compound & space group & theory & colour CIELAB (L*) & colour CIELAB (a*) & colour CIELAB (b*) & colour CIELAB (C*) \\
\hline
SrMgGa & P4/nmm, #129 & r2SCAN meta-GGA & 82 & -5 & 13 & 14 \\
ScCu5Al2 & P4/mmm & r2SCAN meta-GGA & 77 & 4 & 3 & 5 \\
CaMg4Si2 & P4_2/mnm, #136 & r2SCAN meta-GGA & 81 & 0.00 & 2 & 2 \\
SrCoGa6 & P4/mmm, #123 & r2SCAN meta-GGA & 78 & 0.00 & -2 & 2 \\
Pa3Hg & P4/mmm, #123 & r2SCAN meta-GGA & 85 & 0.00 & 2 & 2 \\
In3BiSe & P2_1/m, #11 & r²SCAN+rVV10 & 78 & -1 & -2 & 2 \\
BiUTe & P4/nmm, #129 & r²SCAN+rVV10 & 64 & -1 & -5 & 5 \\
NbRhIrZn & F-43m, #216 & r2SCAN meta-GGA & 76 & 6 & -4 & 7 \\
Sr2Pt3Si5 & Ibam, #72 & r2SCAN meta-GGA & 74 & 3 & 5 & 6 \\
Ba2Pt4CuSn3 & P-4m2 & r2SCAN meta-GGA & 78 & 1 & 10 & 10 \\
Ca2SnSbO6 & P2_1/m, #11 & r2SCAN meta-GGA & 45 & 14 & 22 & 26 \\
YPd6Cu & P4/mmm, #123 & r2SCAN meta-GGA & 75 & 5 & -7 & 9 \\